Computed values

HISS predicts that H at an interstitial site in amorphous In-Mg-Zn oxide (In:Mg:Zn = 3:1:2 at. ratio) (site-averaged value) (remark: a learned potential made the glass; not checked against measurements; some of its traps are shallow in r2SCAN, and may ionise in a larger cell) has an E_rel of OH next to two trapped electrons (charge -1, hydride taken as zero) of -0.36 eV.